DFT results

With Boltzmann equation in PET-MAD, on a structure that the potential relaxed and DFT didn't, we obtain for tetragonal CsCuO in I4/mmm (temperature: 300) a MLIP-BTE fraction of phonon thermal conductivity arising from intermode tunneling at 300 K of 12.39 %, a four-phonon scattering fraction for heat-carrying phonons at 300 K (BTE, MLIP) of 12.9 %, a MLIP-BTE mean free path Λ50 at 50% thermal conductivity accumulation at 300 K of 13.6 nm, a phonon thermal conductivity along a at 300 K from the BTE with MLIP force constants of 1.07 W m⁻¹ K⁻¹, a phononic thermal conductivity κph parallel to the crystallographic b axis at 300 K from the BTE with a machine learning potential (MLP) of 1.07 W m⁻¹ K⁻¹ and a lattice thermal conductivity κL in the c direction at 300 K from the phonon BTE with a machine learning interatomic potential of 1.36 W m⁻¹ K⁻¹.
Calculations on orthorhombic LiSrN in Pnma (temperature: 300) with Boltzmann equation in PET-MAD, on a structure that the potential relaxed and DFT didn't yield a MLIP-BTE fraction of phonon thermal conductivity arising from intermode tunneling at 300 K of 10.00 %, a four-phonon scattering fraction for heat-carrying phonons at 300 K (BTE, MLIP) of 4.0 %, a MLIP-BTE mean free path Λ50 at 50% thermal conductivity accumulation at 300 K of 40.3 nm, a phonon thermal conductivity along a at 300 K from the BTE with MLIP force constants of 3.83 W m⁻¹ K⁻¹, a phononic thermal conductivity κph parallel to the crystallographic b axis at 300 K from the BTE with a machine learning potential (MLP) of 4.66 W m⁻¹ K⁻¹ and a lattice thermal conductivity κL in the c direction at 300 K from the phonon BTE with a machine learning interatomic potential of 4.81 W m⁻¹ K⁻¹.
With Boltzmann equation in PET-MAD, on a structure that the potential relaxed and DFT didn't, we obtain for cubic Cs3BiTe3 in P2_13 (temperature: 300) a MLIP-BTE fraction of phonon thermal conductivity arising from intermode tunneling at 300 K of 48.06 %, a four-phonon scattering fraction for heat-carrying phonons at 300 K (BTE, MLIP) of 11.0 %, a MLIP-BTE mean free path Λ50 at 50% thermal conductivity accumulation at 300 K of 7.9 nm, a phonon thermal conductivity along a at 300 K from the BTE with MLIP force constants of 0.15 W m⁻¹ K⁻¹, a phononic thermal conductivity κph parallel to the crystallographic b axis at 300 K from the BTE with a machine learning potential (MLP) of 0.15 W m⁻¹ K⁻¹ and a lattice thermal conductivity κL in the c direction at 300 K from the phonon BTE with a machine learning interatomic potential of 0.15 W m⁻¹ K⁻¹.
With Boltzmann equation in PET-MAD, on a structure that the potential relaxed and DFT didn't, we obtain for rhombohedral YSnGeSi6O in R-3m (temperature: 300) a MLIP-BTE fraction of phonon thermal conductivity arising from intermode tunneling at 300 K of 2.57 %, a four-phonon scattering fraction for heat-carrying phonons at 300 K (BTE, MLIP) of 7.1 %, a MLIP-BTE mean free path Λ50 at 50% thermal conductivity accumulation at 300 K of 49.4 nm, a phonon thermal conductivity along a at 300 K from the BTE with MLIP force constants of 24.94 W m⁻¹ K⁻¹, a phononic thermal conductivity κph parallel to the crystallographic b axis at 300 K from the BTE with a machine learning potential (MLP) of 24.94 W m⁻¹ K⁻¹ and a lattice thermal conductivity κL in the c direction at 300 K from the phonon BTE with a machine learning interatomic potential of 5.36 W m⁻¹ K⁻¹.